[r²SCAN] Gd3CuSnS7 (space group P6_3, #173): highest spin magnetic moment among all atomic sites = 6.767 Bohr magnetons
[HISS] Mg2SnSiP4 (space group I-4, #82): calculated maximum bandgap in the neighbourhood of the Fermi energy = 2.584 eV, calculated electronic gap between occupied and empty levels = 2.584 eV
[r²SCAN] Cd6S4SeTe (space group P3m1, #156): lattice parameter a = 4.271 Å, c-axis lattice parameter = 20.91 Å
[r²SCAN] L12 TiRh3, substitutional Sc on the Ti site (Sc_{Ti}), 1 in 8: ΔE_sub = 0.2 eV
[PBEsol] YGeS (space group I4/mmm): c33 = 150.4 GPa, c44 = 39.06 GPa, ν (Hill average) = 0.239, aggregate compressional wave velocity VP = 5.507 km/s, polycrystalline shear wave velocity = 3.225 km/s, ΘD (elastic) = 390.7 K
[HSE06] Pt3Te2Se (space group R32, #155): calculated band gap Eg = 0.0 eV
[HSE06] YbFe2 (space group P63/mmc), (10-10) surface, 4.3 Å film: WF = 2.8 eV
[HSE06] KNa4I5 (space group Immm, #71), neutral I monovacancy (V_{I}) (site 2 of 3), 30-atom cell: mean radial displacement of the defect's first coordination shell (positive outward) = -0.069 Å, displacement d_max of the most displaced host atom = 0.140 Å
[PBEsol] Mg2In5Bi (space group Pbam), (100) surface, 6.8 Å film (remark: doubtful: the cells may differ in a second way, such as a distortion that only some of them made, so their differences needn't come from the stated change): surface energy = 0.4 J/m2
[r²SCAN] Co2AlSi2 (space group P-3m1, #164), substitutional Ge on the Al site (Ge_{Al}), 1 in 9: ΔE_sub = 1.0 eV
[HSE06] (101) Cr2CoB2 surface (space group P4/mbm, #127), 7.8 Å film: calculated band gap Eg = 0.0 eV
[HSE06] Mg4As3 (space group I-43d, #220), substitutional Ag on the Mg site (Ag_{Mg}), 1 in 16: average DOS within approximately ±0.4 eV of the Fermi level = 0.084 states/eV per atom
[SevenNet-l3i5 (machine-learned potential)] Ag3Au5Sn8 (space group C2/m, #12): formation energy from the elements = -0.1 eV atom⁻¹
[r²SCAN] (11-20) Ni2Au3CuSn6 surface (space group P-31m, #162), 7.2 Å film: WF = 4.2 eV
[r²SCAN-L] Ga8AsSb7 (space group Amm2): calculated maximum bandgap in the neighbourhood of the Fermi energy = 0.202 eV, calculated electronic gap between occupied and empty levels = 0.202 eV
[SevenNet-l3i5 (machine-learned potential)] Mg2Cd3S3Te2 (space group R3m, #160): B0 = 43 GPa
[PET-MAD-S 1.6 (machine-learned potential)] SrZnGa (space group Imm2, #44): isotropic shear modulus μ (Hill approximation) = 20.03 GPa, VRH-averaged elastic modulus E = 50.95 GPa, ν (Hill average) = 0.272, aggregate compressional wave velocity VP = 3.501 km/s, polycrystalline shear wave velocity = 1.960 km/s, ΘD (elastic) = 226.3 K
[LDA] P (space group P-3m1, #164): average DOS within approximately ±0.2 eV of the Fermi level = 0.202 states/eV per atom, mean carrier speed at the Fermi energy = 7.950 10⁵ m/s
[MACE-MPA-0 (machine-learned potential)] Y7Au2Te2 (space group Imm2, #44), neutral Y monovacancy (V_{Y}) (next to 3 Te), 33-atom cell, from the pure elements: E_f = 1.6 eV
[MACE-MPA-0 (machine-learned potential)] Ta5Mo3 (space group P4/mmm, #123): mean atomic volume = 17 Å³/atom
[SOGGA] (0001) MgNi3 surface (space group P6_3/mmc, #194), 6.2 Å film: average DOS within approximately ±0.2 eV of the Fermi level = 1.333 states/eV per atom, spin polarization P close to the Fermi level = -69.89 %, highest spin magnetic moment among all atomic sites = 0.578 Bohr magnetons
[r²SCAN] (010) NbVO5 surface (space group P2_1/m, #11), 7.4 Å film: conduction band minimum below the vacuum level = 5.0 eV
[HSE06] Zr3GaO (space group Cmcm, #63), neutral Ga-on-Zr antisite defect (Ga_{Zr}) (15-fold site), 30-atom cell: average DOS within approximately ±0.4 eV of the Fermi level = 0.435 states/eV per atom
[PBEsol] La2CoMnO6 (space group R-3, #148): formation energy from the elements = -2.5 eV atom⁻¹